Computed values

## isolated slab with 8 metal-atom layers built from bulk ferroelectric Pca21 ZrO2 in the (011) orientation, ε_biaxial = +1.5%, 1 OH⁻(ads) on P+ and 1 H⁺(ads) on P− per cell of area 39 Å², polar axis ∥ [001]
one-shot HSE06 on r2SCAN+rVV10 orbitals and geometries results
remark: not checked against measurements; rough, as the bare film leaves this phase
energy change from the bare film (per pair of charges put on the faces, taking up H2O, negative if favorable): -0.569 eV

## isolated slab with 8 metal-atom layers built from bulk ferroelectric Pca21 HfO2 in the (011) orientation, Ps along c, 1 × (F⁻ on the + face, H⁺ on the − face) adsorbed per cell of area 37 Å²
LDA on r2SCAN+rVV10 geometries results
remark: not checked against measurements; rough, as the bare film leaves this phase
energy change from the bare film (per pair of charges put on the faces, taking up HF, negative if favorable): -1.951 eV

## a free-standing (112) film of 8 cation layers cut from tetragonal (P42/nmc) Hf0.5Zr0.5O2, indexed on a 3.6 × 3.6 × 5.2 Å cell, Hf and Zr in alternate planes, with 1 × (O replaced by 2 F) on each face per 37 Å² cell
r2SCAN+rVV10 results
remark: not checked against measurements; the film left that phase as it relaxed, and what it became depends on the search; rough, as the bare film leaves this phase
energy change from the bare film (per O replaced by 2 F, taking up HF and giving off H2O, negative if favorable): -3.220 eV